First-principles data

GeSc2Te4 in No. 66
functional: RPBE
hole effective mass (harmonic mean over directions): 0.496 m₀